Computed values

r2SCAN+rVV10 run on α-cristobalite SiO2(101) with 4.9 single Si-OH groups per nm², reaction O-Zr(NMe2)3* + O3 → O-Zr(NMe2)2(NMeCH2-OOOH)* (oxidant's insertion; following O-H* + Zr(NMe2)4 → O-Zr(NMe2)3* + HNMe2; the grafted Zr is bonded to one O and one OH of the surface), A = 1.63 nm² per surface cell (remark: not checked against measurements; a higher saddle may lie on the way; a lower path may exist; a spin crossing wasn't calculated; one determinant describes ozone poorly; other bonds change too; the starting surface has a lower form) finished: TS energy vs. separated reactants = -0.84 eV, energy barrier of the reverse step = 1.78 eV
r2SCAN run on 4H-silicon carbide (P6_3mc), nearest-neighbor S_C–V_C pair, most favourable atomic arrangement for each defect charge (remark: not checked against measurements) finished: lowest principal value of the defect elastic dipole, q = +1, Fermi energy at the valence-band maximum (expansion positive) = -5.5 eV, median eigenvalue of P_ij for q = +1 and E_F = E_v (positive = lattice expansion) = 15.5 eV, P_1 in the +1 charge state for E_F = E_v (elastic dipole principal values ordered P_1 ≥ P_2 ≥ P_3, positive for dilatation of the crystal) = 22.9 eV
rev-vdW-DF2 run on bare (111)-oriented Rh, band of the bend of CH bonded to two C and Ru (the 6th highest in wavenumber of 6 such; 3 modes per cell) at the reacting site after the step RuCp2 → Ru(C5H5)* + C5H5*, in-plane cell area of 1.0 nm² (remark: not checked against measurements; the product may have lower forms) finished: IR intensity per cell with the field normal to the surface = 1.5 km/mol
HSE06 run on a Si dangling bond (backed by three N) near the interface of Si3N4 on GaN(1-100), 4.5 Å into the amorphous Si3N4 from interface 1 (remark: one site in one model; this method missed its lab check) finished: effective electron correlation energy, U_eff, of the defect in charge state 0 = -0.03 eV
RPBE//r2SCAN+rVV10 run on GaN(0001), with three F for every four top Ga atoms, after replacing 5.7 N per nm² by 3 F each, reaction N(surface) + 3 HF(g) → 3 F(surface) + NH3(g), 1.05 nm² cell (remark: not checked against measurements; a rebuilt layer, which a real surface needn't reach; the polar slab has an unscreened field) finished: mean energy of reaction for building up this coverage from zero = -1.54 eV, coverage-averaged reaction energy, 3.8 nm⁻² → this coverage = -1.54 eV
RPBE on r2SCAN geometries run on TiSi (titanium monosilicide) (Pnma), Sn_Ti, element-rich limits at μ_i = μ_i(pure element) or where a vacancy formation energy reaches zero, other compounds neglected (remark: not checked against measurements) finished: defect formation energy of dissolved Sn, Ti-rich chemical potentials, bulk Sn reference = 4.54 eV, defect formation energy of dissolved Sn, Si-rich chemical potentials, bulk Sn reference = 3.06 eV
PBE0-D3(BJ)/SMD//B3LYP-D4 with no outer waters run on the aqueous conversion of [Mg(C6H4O2)(OH)(H2O)2]⁻ (trigonal bipyramidal, singlet, ligand bound by 2 phenolic O) to [Mg(C6H4O2)(OH)(H2O)4]⁻ (octahedral, singlet, ligand bound by 1 phenolic O), balanced by liquid water; ligand, in any protonation state: catecholate (remark: not checked against measurements) finished: standard Gibbs energy change at 25 °C = 26.3 kJ/mol
r2SCAN+rVV10 on rescaled r2SCAN geometries run on IrAl (Pm-3m), Ar trapped at a vacancy of Al (remark: not checked against measurements; the real crystal is probably full of vacancies, unlike this ideal one; the small cell strains the interstitial, raising its energy) finished: log₁₀(N_vac/N_host) for a trapped Ar fraction of 0.5 at T = 100 °C = -102.6, log₁₀(N_vac/N_host) for a trapped Ar fraction of 0.5 at T = 400 °C = -56.7, log₁₀(N_vac/N_host) for a trapped Ar fraction of 0.5 at T = 800 °C = -35.3